Calculated properties

When zirconium interstitial in amorphous NbN (largest interstitial voids as initial sites, relaxed, arithmetic mean over sites) is calculated with PBEsol on r²SCAN geometries (remark: the same calculation in r2SCAN missed its lab check; a learned potential made the glass; an estimate, as the glass settled further at some sites; other atoms move most in some hops; single hops understate the barrier to diffusion), the solution energy at the easiest hop's saddle against bulk Zr is 0.71 eV.

We ran PBEsol on r²SCAN geometries on beryllium interstitial in amorphous MoN (largest interstitial voids as initial sites, relaxed, arithmetic mean over sites) (remark: the same calculation in r2SCAN missed its lab check; a learned potential made the glass; an estimate, as the glass settled further at some sites; single hops understate the barrier to diffusion) and found that its solution energy at the easiest hop's saddle against bulk Be is 0.00 eV.